At the r2SCAN ΔSCF level, silver at the gallium position in InGaZnO4 (IGZO) (P2/m) (Ga and Zn ordered in rows, charge 0, atom: O with 1 Ag at 1.99 Å and 3 In at 2.23 to 2.26 Å, 2.0 Å from the defect) (remark: such values missed their lab check; less sure, as charge may have moved towards the hole) shows an oxygen 1s core-electron binding energy minus its value at the same site in the defect-free lattice of 0.15 eV, an O 1s core-level binding energy shift relative to the average over O sites in the perfect crystal of 0.05 eV and a screening contribution to the O 1s binding-energy shift with respect to the corresponding site in the pristine crystal of -0.57 eV.